Computed values

r²SCAN molecular dynamics predicts that a primary Si recoil in silicon nitride (β-Si3N4 structure, bonded to 4 N, 182-atom cell at 0 K, kicked along [0.18 -0.36 0.18 -1], 49° from pointing at a bonded neighbour, on a line that passes 0.8 Å from the Si atom 4.1 Å ahead, one trajectory after a recoil of 67.5 eV) has a number of surviving N vacancies of 0.00, a number of surviving Si vacancies of 1, a number of displaced atoms remaining (interstitial, off-site or antisite) of 2, a N_repl (same-species replacements) of 1 and a final PKA distance d_final from its starting site of 4.4 angstrom.